First-principles data

S-decorated 52.2° Σ75 (3 -4 0)/(2 -11 10) asymmetric GB of CsCl-structured RuAl, energetically lowest configuration sampled, 3.0 solute atoms per square nanometre
functional: r2SCAN meta-GGA
remark: not checked against measurements; the solute changed the boundary's structure
mean energy change per solute atom on segregation from its lowest-energy site in bulk RuAl (negative if trapped): -3.96 eV